Calculated properties

Task: estimate the r2SCAN meta-GGA result for hexagonal molybdenum phosphide (+3.6% equibiaxial strain in (0001)).
Answer: near-Fermi-level density of states (DOS, window half-width ≈ 0.2 eV) 0.489 states/eV per atom, average Fermi velocity 5.222 10⁵ m/s, E_strain 43.11 meV per atom and mean in-plane stress σ∥ (positive = tensile) 12.67 GPa

Q: What does optB88-vdW give for C11b niobium disilicide (space group I4/mmm, no. 139)?
A: The near-Fermi-level density of states (DOS, window half-width ≈ 0.2 eV) is 0.324 states/eV per atom.

Q: What does DFT-LDA give for zinc blende iron mononitride (+0.5% equibiaxial strain in (001))?
A: The near-Fermi-level density of states (DOS, window half-width ≈ 0.2 eV) is 0.636 states/eV per atom, the average Fermi velocity is 3.752 10⁵ m/s, the E_strain is 0.306 meV per atom and the mean in-plane stress σ∥ (positive = tensile) is 1.172 GPa.

Task: estimate the r2SCAN meta-GGA result for HfTa2O6 (space group P-3m1).
Answer: near-Fermi-level density of states (DOS, window half-width ≈ 0.2 eV) 0.314 states/eV per atom

Q: What does DFT (PBE) give for MnS (space group P63/mmc) (remark: doubtful)?
A: The near-Fermi-level density of states (DOS, window half-width ≈ 0.2 eV) is 0.331 states/eV per atom.

Q: What does optB88-vdW give for ZrNbO₄ (space group P-4m2, no. 115) (remark: doubtful: the cell isn't fully relaxed)?
A: The near-Fermi-level density of states (DOS, window half-width ≈ 0.2 eV) is 0.669 states/eV per atom.

Q: What does DFT (PBE) give for Ba2MnFeO6 (space group P4/mmm)?
A: The near-Fermi-level density of states (DOS, window half-width ≈ 0.2 eV) is 0.280 states/eV per atom, the DOS spin polarization near EF is 66.20 % and the max. atomic spin moment ms is 3.055 μ_B.

Q: What does LAK give for CoMnAs₂ (space group Pmn2₁, no. 31)?
A: The near-Fermi-level density of states (DOS, window half-width ≈ 0.2 eV) is 0.303 states/eV per atom, the DOS spin polarization near EF is 60.30 % and the max. atomic spin moment ms is 3.259 μ_B.

Q: What does DFT-LDA give for Ta₂NbN₃ (space group P-62m, no. 189)?
A: The near-Fermi-level density of states (DOS, window half-width ≈ 0.2 eV) is 0.127 states/eV per atom.

Q: What does DFT (PBE) give for LuCoMnO₄ (space group R3m, no. 160) (-3% equibiaxial strain in (0001))?
A: The near-Fermi-level density of states (DOS, window half-width ≈ 0.2 eV) is 0.180 states/eV per atom, the DOS spin polarization near EF is -63.22 %, the max. atomic spin moment ms is 3.526 μ_B and the mean in-plane stress σ∥ (positive = tensile) is -7.827 GPa.

Task: estimate the LDA+SOC result for PtTe2 (space group P-3m1) (+1% uniaxial strain along [0001]).
Answer: near-Fermi-level density of states (DOS, window half-width ≈ 0.2 eV) 0.465 states/eV per atom and average Fermi velocity 5.310 10⁵ m/s

Task: estimate the DFT-LDA result for ytterbium (space group Im-3m, no. 229).
Answer: near-Fermi-level density of states (DOS, window half-width ≈ 0.2 eV) 0.661 states/eV per atom and average Fermi velocity 4.189 10⁵ m/s